Simulation summary

1. silanol-terminated SiO2 (α-cristobalite, (101) face) with 4.9 single ≡Si–OH sites per nm², C atom (bonded to 2 H, C and Al; C-C 1.54 Å, C-Al 1.98 Å) of intact adsorbed Al(iBu)3, surface coverage 0.61 nm⁻²: r2SCAN ΔSCF on r2SCAN+rVV10 geometries (remark: its lab check passed, but had no case like this) core-level C 1s binding energy (from the vacuum level of the adsorbate-free surface, calibrated to one measured line) 287.98 eV